DFT results

[r2SCAN] cubic gallium antimonide (F-43m, no. 216), P_Sb substitutional defect at a 90° Shockley partial with Sb core, Burgers vector 1/6⟨112⟩, line along ⟨110⟩, glide plane (111), core structure: glide set, with the double-period reconstruction, one defect per 17.3 Å of line: nearest-neighbor distance of P at the dislocation core, charge state 0 = 2.36 Å, Löwdin charge on P at the dislocation core in charge state 0 = -0.04 e, lowest-energy site to core center distance (q = 0) = 4.9 Å, excess Voronoi volume of its most stable site in the clean dislocation core, for charge state 0 = -5.3 %
[r²SCAN with semicore states] amorphous InZnO_x (In/Zn = 1/5), O atom (bonded to 1 In and 3 Zn at 1.89 to 2.16 Å), defect-free, quenched sample 4 (remark: such values missed their lab check; a learned potential made the glass): C_Q(¹⁷O) = 2.24 MHz
[PBE0-D3(BJ)/SMD//B3LYP-D4] the aqueous reaction SiF3(C≡CH) + H2O → C2H2 + SiF3(OH), undissociated molecules at 1 mol/L in pure water, no explicit solvent (remark: checked against only a few measurements): ΔG of reaction (25 °C) = -67.5 kJ/mol
[transition-state theory on HSE06-D3(BJ)//r²SCAN+rVV10 with a ωB97M-V cluster correction] amorphous SiO2 terminated with free OH groups at 1.4 per nm², etch step (*O)2SiF2 + HF(g) → (*O)SiF3 + *OH (HF breaking the Si-O back bond; once the site has reacted with 1 HF), at the Si that starts bonded to F at 1.58, F at 1.58, O at 1.59 and O at 1.61 Å, whose 1.59 Å bond breaks, 1.45 nm² cell (remark: r2SCAN+rVV10 missed its lab check on barriers; one patch of a glass that a learned potential made; one site of one small amorphous model; the surface is metastable, as it has a lower form): log base 10 of the number of barrier crossings per second per open site from the gas at 25 °C and 1 Torr = -7.1, log base 10 of the number of barrier crossings per second per open site from the gas at 250 °C and 1 Torr = -3.1, log base 10 of the number of barrier crossings per second per open site from the gas at 600 °C and 1 Torr = -1.0, log base 10 of the per-second reaction rate constant of the adsorbed species at 25 °C = -4.3, log base 10 of the per-second reaction rate constant of the adsorbed species at 250 °C = 2.8, log base 10 of the per-second reaction rate constant of the adsorbed species at 600 °C = 6.5
[HSE06 on r²SCAN+rVV10 geometries] antipolar o-Hf0.5Zr0.5O2 (100) film (Pbca, freestanding, 6 cation layers thick), indexed on a 10.0 × 5.2 × 5.1 Å cell, Hf and Zr in alternate planes, with 1 × (O added as a peroxide) on each face per 27 Å² cell (remark: this method missed its lab check; the k-mesh can miss a band edge): depth of the bulk valence band maximum below the average of the two surface vacuum levels = 8.60 eV
[PBEsol (partly with r²SCAN force constants) + T-matrix and Boltzmann transport] ZnTe (F-43m), N on Te's site, charge -1, no free-carrier scattering, 1e20 defects/cm³ (remark: the same calculation in r2SCAN missed its lab check on dopants that give free carriers; the defect's scattering is probably a little low): lattice thermal conductivity at room temperature with a boundary scattering length of 20 nm = 2.27 W m-1 K-1, lattice thermal conductivity at room temperature with a boundary scattering length of 100 nm = 4.54 W m-1 K-1, lattice thermal conductivity at room temperature with a boundary scattering length of 1000 nm = 9.37 W m-1 K-1
[HSE06 on r²SCAN geometries] amorphous In-Zn oxide (In:Zn = 1:3), O atom (bonded to 1 In and 3 Zn; 3.86 Å from the defect) at an O vacancy holding one H (charge +1; as H on metal; the missing O was bonded to 3 In and 1 Zn; nearest metals In at 2.0 Å, In at 2.3 Å, Zn at 2.6 Å, In at 2.7 Å and In at 3.6 Å) (remark: such values missed their lab check; a learned potential made the glass): C_Q(¹⁷O) = 2.48 MHz
[r²SCAN on PBEsol geometries] tetragonal copper dialuminide (I4/mcm, no. 140), randomly distributed substitutional Zr on Al sites, 2.9 per 100 lattice sites, or 4% of the Al sites (remark: many defects may have changed form on relaxing): g(EF), electronic density of states per atom at the Fermi level = 0.32 states/(eV atom)